Simulation summary

NbMoSe3Te (P3m1, no. 156) / HSE / theoretical band gap Eg 0.00 eV
TiZnSi (Cmcm, no. 63) / GGA-PBEsol / heat of formation -0.41 eV per atom
ZrV2C2 (R-3m, no. 166) / HSE / theoretical band gap Eg 0.00 eV
InSiTe3 (P-31m, no. 162), uniaxially strained by -1.6% along [1-100] / rVV10 (remark: doubtful: the gap is so narrow that the bands may be crossed or inverted) / theoretical Eg (direct) 0.473 eV
CdZn7Te8 (P3m1, no. 156) / PET-MAD-S 1.6+D3(BJ) (machine-learned potential) / isotropic shear modulus μ (Hill approximation) 21.92 GPa / Hill Young's modulus EH 57.04 GPa / elastic tensor component C11 79.12 GPa / elastic tensor component C12 34.38 GPa / elastic tensor component C13 27.21 GPa / elastic tensor component C33 94.83 GPa
Au2HgSiTe4 (I-42m, no. 121) / r²SCAN / volume 31.0 Å3/atom
KGaSiS4 (I-4) / DFT-LDA (remark: without LO-TO splitting) / highest phonon wavenumber at q = 0 (without LO–TO splitting) 516 1/cm
Ti5In (P-62m, no. 189) / HSE (remark: without LO-TO splitting) / highest phonon wavenumber at q = 0 (without LO–TO splitting) 273 1/cm
Y2MoWO8 (C2, no. 5) / r²SCAN / volume 12.1 Å3/atom
cubic cadmium telluride, uniaxially strained by -1.6% along [110] / PBEsol+D3 / energy difference ΔE with respect to the unstrained lattice 1.029 meV atom⁻¹ / stress along the uniaxial loading direction (positive for tension) -0.606 GPa
CaZn2AlGa (F222) / r²SCAN / volume 18.8 Å3/atom
FeRhNi4 (Amm2, no. 38) / HSE (remark: doubtful: the cell isn't fully relaxed) / volume 12.1 Å3/atom
CdZn3SeTe3 (R3m), at 4 GPa / GGA-PBEsol / volume 26.1 Å3/atom
CaAl2Se4 (I422) / DD-r2SCANH / theoretical band gap Eg 4.49 eV
ScAuS2 (R3m) / vdW-DF3-opt1 / heat of formation -1.23 eV per atom
SnSiO4 (I-4), at 5 GPa / r²SCAN / volume change -22.99 %
Sc2In2Se5S (Cm), on the lattice of Y2In2Se5S / r2SCAN+D3(BJ) / lowest zone-center optical phonon frequency (negative if imaginary) 32.14 1/cm
Zr2AsP (R3m, no. 160) / DFT-LDA / near-Fermi-level density of states (DOS, window half-width ≈ 0.2 eV) 0.190 states/eV per atom / average Fermi velocity 3.461 10⁵ m/s
SrAu2Al3 (P6/mmm, no. 191) / MS-PBEl / volume 20.1 Å3/atom
Hf4RhZn (P4/mmm, no. 123), +3% equibiaxial strain in (001) / GGA-PBEsol / near-Fermi-level density of states (DOS, window half-width ≈ 0.2 eV) 0.637 states/eV per atom / energy difference ΔE with respect to the unstrained lattice 18.74 meV atom⁻¹ / mean in-plane stress (negative in compression) 5.423 GPa
BaRaCaSO6 (F-43m, no. 216) / r²SCAN (remark: doubtful) / hole effective mass mh* harmonically averaged over directions 2.303 m0
GaAl7N8 (Cmmm, no. 65), -2% equibiaxial strain in (001) / r²SCAN / theoretical Eg (direct) 4.588 eV
CsGeSbBr6 (P312, no. 149) / PBEsol+D3(BJ) / theoretical Eg (direct) 2.660 eV
Ba2YO4 (I4/mmm, no. 139) / HSEsol / theoretical band gap Eg 0.00 eV